Computed values

- dissociation of adsorbed Rh(cyclo[C(CH<sub>2</sub>)CHCHCHCH]) into Rh* and cyclo[C(CH<sub>2</sub>)CHCHCHCH]* on Rh(111): harmonic transition-state theory on rev-vdW-DF2 (remark: this method missed its lab check on barriers; an adsorbate's ring lies on the surface, and has nearly left its metal; the saddle has no imaginary mode on a rigid slab) log10 of the forward rate constant in s⁻¹ (200 °C) 8.7, log10 of the forward rate constant in s⁻¹ (300 °C) 9.5, log10 of the forward rate constant in s⁻¹ (400 °C) 10.0
- reaction MoH2Cp2* → MoH2(cyclo[CCHCHCHCH])(Cp)* + H* on Mo(110) precovered with 4.6 NH per nm², 1.75 nm² of surface per periodic cell: harmonic transition-state theory on r2SCAN+rVV10//rev-vdW-DF2 (remark: the same calculation in rev-vdW-DF2 missed its lab check on clean surfaces' barriers; an adsorbate's ring lies on the surface, and has nearly left its metal; the barrier may be too high, as the path starts above the reactants' lowest state; may be too fast, as any rise to the separated fragments isn't counted) log10 of the forward rate constant in s⁻¹ (200 °C) 1.2, log10 of the forward rate constant in s⁻¹ (300 °C) 3.4, log10 of the forward rate constant in s⁻¹ (400 °C) 4.9
- the reaction Ir(cod)(Cp)* + O* → Ir(cyclo[CCH2CH2CHCHCH2CH2CH])(Cp)* + OH* on Ir(100), cod: 1,5-cyclooctadiene: harmonic transition-state theory on rev-vdW-DF2 (remark: this method missed its lab check on barriers; a lower path, on which other bonds change too, may exist; a much lower path may exist) log10 of the forward rate constant in s⁻¹ (200 °C, per site at unit coverages) -6.1, log10 of the forward rate constant in s⁻¹ (300 °C, per site at unit coverages) -2.8, log10 of the forward rate constant in s⁻¹ (400 °C, per site at unit coverages) -0.5
- reaction N<sub>2</sub>H<sub>4</sub>* + Cl* → NH<sub>2</sub>NH* + HCl* on Ru(0001) precovered with 5.9 Cl per nm², 1.02 nm² of surface per periodic cell: harmonic transition-state theory on rev-vdW-DF2 (remark: this method missed its lab check on clean surfaces' barriers) log10 of the forward rate constant in s⁻¹ (200 °C, per site at unit coverages) -4.4, log10 of the forward rate constant in s⁻¹ (300 °C, per site at unit coverages) -1.3, log10 of the forward rate constant in s⁻¹ (400 °C, per site at unit coverages) 0.9, log10 of the backward rate constant in s⁻¹ (300 °C, per site at unit coverages) 6.0